Computed values

| Formula | Symmetry | System | Theory | E$_f$ [eV/atom] | observed |
|---|---|---|---|---|---|
| rock-salt scandium monoselenide | Fm-3m, No. 225 | - | r²SCAN | -1.80 | - |
| rhombohedral Sr$_2$Ru$_3$Ga intermetallic | R-3m, No. 166 | - | r²SCAN | 0.05 | - |
| α-barium dichromate | - | - | r²SCAN+U | -2.12 | - |
| AgCuAl2O4 | P-6m2 | - | r²SCAN | -2.23 | - |
| Mn3As | Cmcm | - | r²SCAN | -0.28 | - |
| rhombohedral potassium lanthanum selenide (KLaSe$_2$) | R-3m, No. 166 | - | r²SCAN | -2.11 | - |
| monoclinic Cu$_2$HgSiSeS$_3$ | Cm, No. 8 | - | r²SCAN | -0.46 | - |
| orthorhombic Sc$_2$TeS$_2$ | Immm, No. 71 | - | HSE06 | -1.89 | - |
| orthorhombic BaFe$_2$OS$_2$ | Pmmn, No. 59 | - | r²SCAN | -1.50 | - |
| tetragonal strontium lanthanum iron oxide (Sr$_2$LaFe$_2$O$_7$) | I4/mmm, No. 139 | - | r²SCAN+U | -2.65 | - |
| orthorhombic Sc$_2$Au$_3$Ga$_5$ intermetallic | Cmc2$_1$, No. 36 | - | r²SCAN | -0.56 | - |
| rock-salt lanthanum monoselenide | Fm-3m, No. 225 | - | r²SCAN | -2.26 | formation enthalpy -398.5 kJ/mol (298.15 K, derived from measured atomisation enthalpy, Knudsen effusion mass spectrometry) |
| monoclinic hafnium vanadium carbide (Hf$_2$V$_2$C$_3$) | C2/m, No. 12 | - | r²SCAN | -0.83 | - |
| BaSrLaBiO6 | P-1 | - | r²SCAN+rVV10 | -2.65 | - |
| orthorhombic sodium nickel sulfide (Na$_2$NiS$_2$) | Cmc2$_1$, No. 36 | - | HSE06+D3 | -1.07 | - |
| orthorhombic BaSbTe$_3$ | P2$_1$2$_1$2$_1$, No. 19 | - | r²SCAN+rVV10 | -0.94 | - |
| ilmenite-type calcium stannate | - | - | HSE06 | -2.30 | - |
| monoclinic bismuth tantalum oxide (Bi$_3$TaO$_8$) | Pc, No. 7 | - | r²SCAN+rVV10 | -1.81 | - |
| monoclinic Ca$_2$PtAg intermetallic | P2$_1$/m, No. 11 | - | r²SCAN | -0.68 | - |
| LiAgGeF6 | P-31c | - | r²SCAN | -2.50 | - |
| monoclinic NaGaGe$_2$O$_6$ | C2/c, No. 15 | - | HSE06 | -1.83 | - |
| trigonal magnesium indium sulfide (Mg$_2$In$_2$S$_5$) | P-3m1, No. 164 | - | r²SCAN | -1.15 | - |
| hexagonal sodium strontium gallium phosphide (Na$_3$Sr$_3$GaP$_4$) | P6$_3$mc, No. 186 | - | r²SCAN+rVV10 | -0.96 | - |
| rhombohedral CaNi$_3$ intermetallic | R-3m, No. 166 | - | revTPSS | -0.07 | - |
| Ba3Al2O6 | P21/c | no spin | r²SCAN | -3.10 | Ba3Al2O6 (Pa-3): formation enthalpy -845.58 kcal/mol (298 K) |
| ScZrGe4 | Pmmn | - | r²SCAN | -0.61 | - |
| monoclinic iron titanium oxide (Fe$_2$Ti$_2$O$_7$) | C2/m, No. 12 | - | r²SCAN+U | -2.48 | - |
| cubic CaAcZn$_2$ intermetallic | Fm-3m, No. 225 | - | PBEsol | -0.24 | - |
| trigonal Sb$_4$SiSe$_4$ | P-3m1, No. 164 | - | r²SCAN+D4 | -0.10 | - |
| triclinic copper iron niobium oxide (CuFe$_2$Nb$_3$O$_{12}$) | P-1, No. 2 | - | r²SCAN+U | -2.24 | - |
| tetragonal CaZnBi$_2$ intermetallic | P4/nmm, No. 129 | - | r²SCAN | -0.46 | - |
| tetragonal holmium platinum antimonide (HoPt$_7$Sb$_2$) | I4/mmm, No. 139 | - | r²SCAN | -0.66 | - |